Calculated properties

compound  space group  case  functional  remark  result
niobium  Im-3m  Mn at an interstitial site  r²SCAN  not checked against measurements  E_sol(Mn) vs. bulk Mn 2.71 eV
MoO2I2* → MoOI2* + O* on Mo(110) precovered with 7.1 CH3/nm²  -  lateral cell area: 1.12 nm²  optB88-vdW//rev-vdW-DF2  the same calculation in rev-vdW-DF2 missed its lab check on clean surfaces' barriers; the saddle has no imaginary mode on a rigid slab  barrier height from the adsorbed reactant to the transition state 0.56 eV; TS energy vs. gas-phase reactant -2.68 eV; transition-state energy relative to that on the clean surface, both referenced to the gas phase 3.07 eV
amorphous indium zinc oxide with an atomic In:Zn ratio of 1:3  -  Zn atom (bonded to 4 O; 3.96 Å from the defect) at an O vacancy (charge 0; the missing O was bonded to 3 In and 1 Zn; nearest metals In at 1.8 Å, In at 2.0 Å, Zn at 2.5 Å, In at 2.7 Å and In at 3.5 Å)  r²SCAN  not checked against measurements; a learned potential made the glass; it may ionize in a larger cell; with the core hole its sign may differ  initial-state Zn 1s binding energy relative to the average for zinc in the defect-free film -0.08 eV; initial-state contribution to the Zn 1s binding energy shift, referenced to the same atom with no defect present 0.06 eV
HfSiO4  I41/amd  Sc on Hf's site, charge 0, spin 1/2, about C1 symmetry, nucleus: Hf with 8 O at 2.07 to 2.30 Å, 2.16 Å from the atom with the most spin  HSE06  a lower, rearranged state exists; the isotropic part lacks core polarization  isotropic component of the ¹⁷⁷Hf hyperfine tensor -17.4 MHz; axial part (A∥ − A_iso)/2 of the ¹⁷⁷Hf hyperfine tensor -0.65 MHz
second transition state in the aqueous cleavage of the Si-O bond of SiF-O at a corner of the cube Si8O12, whose other corners bear H (a cluster model of SiO2) by HF  -  3 further explicit waters, etchant at 1 mol/L, associative path; at this point: H transfer  ωB97M-V/SMD//B3LYP-D4  -  bond order (Wiberg) of the Si–O linkage to the departing fragment 0.39; charge of the central Si in Knizia's intrinsic atomic orbital scheme 1.99 e; q_IAO(leaving O) -0.89 e
amorphous SiO2 with 1.4 free OH per nm²  -  etch step (*O)2SiF2 + HF(g) → (*O)SiF3 + *OH (HF breaking the Si-O back bond, with a neighbouring group of the surface as the proton's relay; once the site has reacted with 1 HF), at the Si that starts bonded to F at 1.58, F at 1.58, O at 1.59 and O at 1.61 Å, whose 1.61 Å bond breaks, 1.45 nm² cell  r²SCAN+rVV10  one patch of a glass that a learned potential made; one site of one small amorphous model; other bonds change too; the surface is metastable, as it has a lower form  zero-point energy correction to the barrier relative to the adsorbed reactant -0.02 eV; zero-point energy correction to the TS energy with respect to the isolated reactants 0.06 eV; zero-point energy difference, product minus isolated reactants 0.08 eV
the gas-phase ligand exchange SiH(N(CH3)2)3 + SiH2Cl2 → SiCl(N(CH3)2)3 + SiH3Cl  -  -  ωB97M-V//ωB97X-D3(BJ)  -  Eckart-barrier tunneling enhancement factor at the highest saddle point at 100 °C 1; Eckart-barrier tunneling enhancement factor at the highest saddle point at 200 °C 1; Eckart-barrier tunneling enhancement factor at the highest saddle point at 300 °C 1; Eckart-barrier tunneling enhancement factor at the highest saddle point at 400 °C 1
ditantalum silicide  I4/mcm  self-supporting film (orientation (100), thickness 0.72 nm), 7-layer slab, Si-terminated on both sides  PBEsol + non-self-consistent spin-orbit coupling on rescaled r²SCAN geometries  -  density of states at the Fermi level 0.573 states/(eV atom)